Calculated properties

crystal & space group & system & functional & result & expt. \\
\hline
ordered Na0.75Li0.25CuS & C2/m & - & HSE06 & ρ 3.666 g/cm³; mean distance to the closest neighbouring atom 2.488 Å; a-axis lattice constant 16.94 Å; cell length b 3.922 Å; lattice parameter c 6.817 Å; angle β between the conventional lattice vectors a and c 113.6 ° & - \\
MgScB4 & Pmma & superlattice with 2/2 periodicity & r²SCAN & ρ 3.179 g/cm³; mean distance to the closest neighbouring atom 2.024 Å; a-axis lattice constant 5.392 Å; cell length b 3.520 Å; lattice parameter c 6.193 Å; average distance from Mg to its 12 nearest neighbors 2.510 Å & - \\
beta-cristobalite SiO2 & I-42d & - & r²SCAN & ρ 2.212 g/cm³; mean distance to the closest neighbouring atom 1.613 Å; a-axis lattice constant 4.962 Å; lattice parameter c 7.325 Å; O-site bond length averaged over the 2 nearest neighbours 1.613 Å & a = 5.07, c = 7.17 Å (β-cristobalite); SiO2 (amorphous, fused quartz): density = 2200 kg/m³ (298 K) \\
ordered LiMg0.5Zn0.5H3 & R3 & - & r²SCAN & ρ 2.056 g/cm³; mean distance to the closest neighbouring atom 1.853 Å; a-axis lattice constant 4.850 Å; lattice parameter c 13.04 Å; average distance from Mg to its 6 nearest neighbors 1.959 Å; average distance from Zn to its 6 nearest neighbors 1.848 Å & - \\
ScNb2Zn6 & P6/mmm & - & r²SCAN & ρ 7.320 g/cm³; mean distance to the closest neighbouring atom 2.571 Å; a-axis lattice constant 7.364 Å; lattice parameter c 3.009 Å; Nb-site bond length averaged over the 14 nearest neighbours 2.891 Å & - \\
Nb6C3N & R3 & - & r²SCAN & ρ 7.844 g/cm³; mean distance to the closest neighbouring atom 2.157 Å; a-axis lattice constant 5.427 Å; lattice parameter c 15.13 Å; Nb-site bond length averaged over the 4 nearest neighbours 2.198 Å & - \\
Sr2Ge & Fm-3m & - & r²SCAN & ρ 3.676 g/cm³; mean distance to the closest neighbouring atom 3.313 Å; a-axis lattice constant 7.651 Å; Sr-site bond length averaged over the 4 nearest neighbours 3.313 Å & - \\
Pb2PtSeS2 & C2/c & - & PBEsol & ρ 9.118 g/cm³; mean distance to the closest neighbouring atom 2.607 Å; a-axis lattice constant 6.716 Å; cell length b 13.23 Å; lattice parameter c 6.734 Å; angle β between the conventional lattice vectors a and c 113.6 ° & - \\
Y3AlC & Pm-3m & - & PBEsol & ρ 4.485 g/cm³; mean distance to the closest neighbouring atom 2.619 Å; a-axis lattice constant 4.837 Å; Al-site bond length averaged over the 12 nearest neighbours 3.420 Å & a = 4.878 Å (cubic antiperovskite) \\
CoNiO3 & R-3 & - & r²SCAN & ρ 6.300 g/cm³; mean distance to the closest neighbouring atom 1.881 Å; a-axis lattice constant 4.803 Å; lattice parameter c 13.11 Å; Co-site bond length averaged over the 6 nearest neighbours 1.882 Å & - \\
Ti3TaN & Pm-3m & - & r²SCAN & ρ 7.761 g/cm³; mean distance to the closest neighbouring atom 2.257 Å; a-axis lattice constant 4.169 Å; Ti-site bond length averaged over the 2 nearest neighbours 2.084 Å & - \\
AgCuN2 & C2/m & - & PBEsol & ρ 7.453 g/cm³; mean distance to the closest neighbouring atom 1.949 Å; a-axis lattice constant 6.236 Å; cell length b 2.865 Å; lattice parameter c 5.652 Å; angle β between the conventional lattice vectors a and c 118.3 ° & - \\
SrLaCuIn & F-43m & - & r²SCAN & ρ 5.785 g/cm³; mean distance to the closest neighbouring atom 3.354 Å; a-axis lattice constant 7.747 Å; Cu-site bond length averaged over the 8 nearest neighbours 3.354 Å & - \\
RbAu3S2 & P-3m1 & - & HSE06 & ρ 6.672 g/cm³; mean distance to the closest neighbouring atom 2.575 Å; a-axis lattice constant 6.263 Å; lattice parameter c 5.426 Å; Rb-site bond length averaged over the 18 nearest neighbours 4.038 Å & - \\
ordered HgAl0.5Ga1.5Se2 & Cm & - & PBEsol & ρ 5.969 g/cm³; a-axis lattice constant 22.02 Å; cell length b 3.734 Å; lattice parameter c 6.474 Å; angle β between the conventional lattice vectors a and c 94.92 °; average distance from Ga to its 4 nearest neighbors 2.461 Å & - \\
CsAlSe2 & Ama2 & - & r²SCAN & ρ 3.402 g/cm³; mean distance to the closest neighbouring atom 2.707 Å; a-axis lattice constant 6.124 Å; cell length b 13.12 Å; lattice parameter c 7.721 Å; average distance from Se to its 2 nearest neighbors 2.394 Å & - \\
ordered Zr0.5Ti0.5CoSi & Imma & - & r²SCAN & ρ 6.160 g/cm³; mean distance to the closest neighbouring atom 2.421 Å; a-axis lattice constant 5.194 Å; cell length b 5.197 Å; lattice parameter c 12.51 Å; average distance from Zr to its 9 nearest neighbors 2.748 Å & - \\
ZrSn3S8 & R-3m & - & r²SCAN & ρ 4.087 g/cm³; mean distance to the closest neighbouring atom 2.579 Å; a-axis lattice constant 7.386 Å; lattice parameter c 18.16 Å; Zr-site bond length averaged over the 6 nearest neighbours 2.593 Å & - \\
La2NiCu & Amm2 & - & r²SCAN & ρ 6.894 g/cm³; mean distance to the closest neighbouring atom 2.791 Å; a-axis lattice constant 4.480 Å; cell length b 3.861 Å; lattice parameter c 11.14 Å; Ni-site bond length averaged over the 9 nearest neighbours 2.977 Å & - \\
ordered Sr0.5Ca1.5HgGe & P-4m2 & - & r²SCAN & ρ 5.940 g/cm³; mean distance to the closest neighbouring atom 3.219 Å; a-axis lattice constant 5.324 Å; lattice parameter c 7.439 Å; average distance from Sr to its 8 nearest neighbors 3.304 Å; average distance from Ca to its 8 nearest neighbors 3.230 Å & - \\
Y6Al5InO18 & Cm & - & r²SCAN & ρ 4.931 g/cm³; mean distance to the closest neighbouring atom 1.954 Å; a-axis lattice constant 5.983 Å; cell length b 10.37 Å; lattice parameter c 11.63 Å; angle β between the conventional lattice vectors a and c 90.34 ° & - \\
Cd7STe6 & R-3m & - & r²SCAN & ρ 6.974 g/cm³; mean distance to the closest neighbouring atom 2.981 Å; a-axis lattice constant 4.229 Å; lattice parameter c 73.06 Å; Cd-site bond length averaged over the 6 nearest neighbours 3.000 Å & - \\
Au3SbSeTe3 & R3m & - & r²SCAN & ρ 9.011 g/cm³; mean distance to the closest neighbouring atom 2.641 Å; a-axis lattice constant 8.429 Å; lattice parameter c 10.55 Å; Sb-site bond length averaged over the 10 nearest neighbours 3.073 Å & - \\
YTlTe2 & R-3m & - & r²SCAN & ρ 6.513 g/cm³; mean distance to the closest neighbouring atom 3.195 Å; a-axis lattice constant 4.450 Å; lattice parameter c 24.46 Å; Te-site bond length averaged over the 3 nearest neighbours 3.103 Å & density = 6.49 g/cm³ (α-NaFeO2 type, X-ray density), a = 4.47, c = 24.32 Å (α-NaFeO2 type) \\